1. rock-salt BaSe (space group Fm-3m), -1% biaxial strain in the (001) plane: DFT (PBEsol) G_VRH 23.44 GPa, Young's modulus E in the Hill approximation 59.64 GPa, ΔE vs. the undeformed cell 2.595 meV/atom, mean in-plane normal stress in the tension-positive convention -1.109 GPa, Voigt-Reuss-Hill Poisson ratio ν_VRH 0.272
2. C15 NaPt2 (space group Fd-3m): DFT (PBEsol) G_VRH 77.04 GPa, Young's modulus E in the Hill approximation 195.8 GPa, second-order elastic constant C11 219.7 GPa, second-order elastic constant C12 103.6 GPa, second-order elastic constant C44 93.16 GPa, Voigt-Reuss-Hill Poisson ratio ν_VRH 0.271
3. CaAlSiH (space group P3m1), under biaxial strain of -2% in the (0001) plane: DFT (PBEsol) G_VRH 43.30 GPa, Young's modulus E in the Hill approximation 106.0 GPa, second-order elastic constant C11 172.9 GPa, second-order elastic constant C12 61.39 GPa, second-order elastic constant C13 31.92 GPa
4. NiIn2 (space group I4/mcm): MACE-MPA-0 (machine-learned potential) G_VRH 34.90 GPa, Young's modulus E in the Hill approximation 90.12 GPa, second-order elastic constant C11 136.5 GPa, second-order elastic constant C12 66.01 GPa, second-order elastic constant C13 40.79 GPa, second-order elastic constant C33 96.98 GPa